| Formula | Symmetry | System | Functional | Result |
|---|---|---|---|---|
| B4 Fe2 Mo1 | Immm | -1% biaxial strain in the (001) plane | r²SCAN | density of states within about 0.2 eV of the Fermi level 0.433 states/eV per atom; spin polarisation near the Fermi level -35.05 %; largest spin moment on one atom 1.344 μB; energy relative to the unstrained cell 3.273 meV/atom; mean in-plane stress, positive in tension -6.353 GPa |
| Cu12 Ni1 Pt1 | P-1 | - | DFT-LDA | calculated band gap 0.00 eV |
| Pb1 Sn2 Te4 Zn1 | P4mm | at 2 GPa | PET-OMAD-S (machine-learned potential) | volume 28.5 Å³ per atom |
| O5 Pb1 Rh1 Sr2 | Immm | - | GGA-PBEsol | formation energy -1.81 eV per atom |
| Tl2SbBi | R3m | - | r²SCAN | density of states within about 0.4 eV of the Fermi level 0.186 states/eV per atom; energy relative to the P-4m2 order 0.545 meV/atom |
| Hf4 Ni1 P1 | P4/mcc | - | HSE | volume 17.9 Å³ per atom |
| Bi1 Cl6 Mg1 Rb1 | P312 | at 1.5 GPa | r2SCAN0 | onset of strong absorption (10 per μm) 6.093 eV; reflectance at 589 nm 7.777 %; refractive index at 589 nm 1.774; extinction coefficient at 589 nm 0.000; refractive index at 193 nm 2.616; extinction coefficient at 193 nm 0.877 |
| Cs1 Hg1 Rb1 Te1 | P-43m | - | PET-OMAD-S (machine-learned potential) | volume 40.2 Å³ per atom |